First-principles data

1. Au2Mg4Ca(001) slab (P42/mnm, no. 136), 8.9 Å film: PET-MAD-S 1.6 (machine-learned potential) γ_surf 0.9 J/m2
2. HfAs (Cmcm, no. 63): HISS average DOS within approximately ±0.4 eV of the Fermi level 0.311 states/eV per atom
3. La2AsSb (R-3m), Se substituting for As, 1 in 7: MS-B86bl (remark: doubtful: the average over energy may be far from the value at the Fermi level itself, and can even change the other way) average DOS within approximately ±0.4 eV of the Fermi level 0.169 states/eV per atom
4. NiTi3 (P4/mmm, no. 123): r2SCAN atomic volume 15 Å³/atom
5. WCa2O5(001) slab (C2, no. 5), 16.1 Å film: BLYP (remark: doubtful: it includes the strain energy of another functional's geometry) γ_surf 0.6 J/m2
6. ordered Sb2Se1.5Te1.5(100) slab (Immm, no. 71), 8.5 Å film: PBEsol γ_surf 0.3 J/m2
7. W3TaS5Te3 (Pm, no. 6), neutral Ta-on-Te antisite defect (site 2 of 3), 24-atom cell, from the pure elements: r²SCAN+SOC (remark: doubtful: it includes the strain energy of another functional's geometry) E_form 2.8 eV
8. Al2Cr(001) slab (I41/amd, no. 141), 17.3 Å film: r2SCAN γ_surf 1.5 J/m2
9. MgRh2PtB (P4/mmm): vdW-DF3-opt2 average DOS within approximately ±0.4 eV of the Fermi level 0.643 states/eV per atom
10. Ga2CoRu (Fm-3m, no. 225): PBEsol atomic volume 13 Å³/atom
11. AlZnPS (R3m, no. 160): r2SCAN calculated energy band gap 2.6 eV
12. AgCoZr4(101) slab (P4/mcc, no. 124), 6.2 Å film: MACE-MPA-0 (machine-learned potential) γ_surf 1.5 J/m2